{"formula": "CaY2Au3", "sg": "P4/mmm", "xc": "PET-MAD-S 1.6 (machine-learned potential)", "bulk elastic modulus [GPa]": 63}
{"formula": "CaPdO3", "sg": "P6_322", "xc": "PBEsol", "bulk elastic modulus [GPa]": 106}
{"formula": "RhB", "sg": "P63/mmc", "xc": "r2SCAN", "bulk elastic modulus [GPa]": 294}
{"formula": "InGaAl4P2Sb4", "sg": "Cm", "xc": "PET-OMat-S (machine-learned potential)", "bulk elastic modulus [GPa]": 54}
{"formula": "SrCuAg", "sg": "P-6m2", "xc": "PBEsol", "bulk elastic modulus [GPa]": 48}
{"formula": "Ta3MoSiP3", "sg": "Amm2", "xc": "PET-OMAD-S (machine-learned potential)", "bulk elastic modulus [GPa]": 197}
{"formula": "ZrNbAl", "sg": "P6_3/mmc", "xc": "SevenNet-l3i5 (machine-learned potential)", "bulk elastic modulus [GPa]": 132}
{"formula": "Cd5SSe2Te2", "sg": "R3m", "xc": "PET-OMAD-S (machine-learned potential)", "bulk elastic modulus [GPa]": 62}
{"formula": "Cs2ZnGeCl6", "sg": "Fm-3m", "xc": "PBEsol", "bulk elastic modulus [GPa]": 36}
{"formula": "Mg5HgO6", "sg": "P-6m2", "xc": "PBEsol", "bulk elastic modulus [GPa]": 118}
{"formula": "Al3P2As", "sg": "C222", "xc": "GFN1-xTB (tight binding)", "bulk elastic modulus [GPa]": 69}
{"formula": "BaO2", "sg": "C2/m", "experimental value": "BaO2 (I4/mmm): bulk modulus = 105 GPa", "xc": "PBEsol", "remark": "doubtful: it relaxed to a cell whose proportions differ from the given one's by over 8%", "bulk elastic modulus [GPa]": 79}
{"formula": "BaMoF6", "sg": "R-3m", "xc": "MACE-MPA-0 (machine-learned potential)", "remark": "doubtful: the cell is unstable against strain in DFT", "bulk elastic modulus [GPa]": 42}
{"formula": "NbNi4", "sg": "I4/m", "xc": "PBEsol", "bulk elastic modulus [GPa]": 231}
{"formula": "Co5Al", "sg": "Cmmm", "xc": "MACE-MPA-0 (machine-learned potential)", "bulk elastic modulus [GPa]": 169}
{"formula": "CaCd2PdPt", "sg": "Cmcm", "xc": "PET-MAD-S 1.6 (machine-learned potential)", "bulk elastic modulus [GPa]": 84}
{"formula": "PtRh2Ga", "sg": "Cmmm", "xc": "PET-MAD-S 1.6 (machine-learned potential)", "bulk elastic modulus [GPa]": 229}
{"formula": "Bi4S3SeTe2", "sg": "R3m", "xc": "PET-MAD-S 1.6+D3(BJ) (machine-learned potential)", "bulk elastic modulus [GPa]": 35}
{"formula": "Zr2MoAu", "sg": "P4/mmm", "xc": "PET-OMAD-S (machine-learned potential)", "bulk elastic modulus [GPa]": 140}
{"formula": "HfPtPd2", "sg": "P4/mmm", "xc": "PBEsol", "bulk elastic modulus [GPa]": 224}
{"formula": "Ta2PtAl3", "sg": "R-3m", "xc": "PBEsol", "bulk elastic modulus [GPa]": 192}
{"formula": "BaPtS", "sg": "P6_3/mmc", "xc": "PET-OMAD-S (machine-learned potential)", "bulk elastic modulus [GPa]": 80}
{"formula": "La2Ni3Ge", "sg": "R-3m", "xc": "PET-OMat-S (machine-learned potential)", "bulk elastic modulus [GPa]": 88}
{"formula": "Zr2S3Se", "sg": "Pm", "xc": "vdW-DF3-opt1", "bulk elastic modulus [GPa]": 37}